{"formula": "Cu", "sg": "Fm-3m", "case": "F-N pair (F on Cu's site and interstitial N), 108-site supercell, 3.21 Å apart, sharing no host neighbours, N beside 6 Cu", "xc": "r2SCAN meta-GGA", "change in the relaxation volume on pairing [Å³]": -0.4, "largest displacement of a host atom [Å]": 0.18, "Bader charge of F [e]": -0.75, "shortest F-Cu distance [Å]": 2.26, "displacement of F off the lattice site [Å]": 0.39, "Bader charge of N [e]": -1.21}
{"formula": "Al", "sg": "No. 225", "case": "Ti-F complex (substitutional Ti and off-center substitutional F on two Al sites), supercell of 108 sites, pair distance 4.19 Å, ideal sites 2.82 Å apart, no shared host neighbours, F with 3 neighbouring Al", "xc": "r2SCAN meta-GGA", "change in the relaxation volume on pairing [Å³]": 0.4, "largest displacement of a host atom [Å]": 0.17, "Bader charge of Ti [e]": 0.90, "shortest Ti-Al distance [Å]": 2.79, "displacement of Ti off the lattice site [Å]": 0.01, "Bader charge of F [e]": -1.05}